Computed values

Task: estimate the r2SCAN meta-GGA result for the (112) surface of Ta4GaSi [I422].
Answer: surface energy σ 2.51 J m-2

Task: estimate the r2SCAN meta-GGA result for gallium bismuth arsenide (Ga8BiAs7) [F-43m, cubic].
Answer: r2SCAN-BTE κ_l ∥ a at room temperature 18.62 W/m-K, phonon thermal conductivity along b at room temperature from r²SCAN Boltzmann transport calculations 18.62 W/m-K, κ_ph ∥ c (300 K, BTE, r2SCAN) 18.62 W/m-K, phonon mean free path at 50% cumulative lattice thermal conductivity at room temperature (BTE, r2SCAN) 112.7 nm, mean κ_lat at room temperature with no phonon–isotope scattering (r2SCAN phonon BTE) 18.87 W/m-K and proportion of heat-carrying phonon scattering due to four-phonon interactions in an r2SCAN BTE calculation at room temperature 9.3 %